Computed values

FeO + F channel of gas-phase FeOF dissociation | ωB97M-V//ωB97X-D3(BJ) (remark: not checked against measurements; the double hybrid and the other functionals disagree; a ground state's spin is unsure) | bond dissociation energy at 0 K: 4.92 eV